Calculated properties

Pd2B in Pnnm by r2SCAN meta-GGA => temperature coefficient of resistivity at 300 K 0.37 % per K, ρ(77 K) 2.1 micro-ohm cm, ρ_wire (8 nm, 300 K, best of three axes) 18 micro-ohm cm, current-weighted MFP at 300 K 12 nm, Drude scattering time τ at 300 K 13 fs, κe (Wiedemann–Franz, 300 K) 65 W/m·K